| Formula | Space group | Method | Mean distance from Y to its 7 nearest neighbours [Å] | Mean distance from La to its 7 nearest neighbours [Å] |
|---|---|---|---|---|
| monoclinic lanthanum yttrium oxide | C2/m | r²SCAN | 2.434 | 2.489 |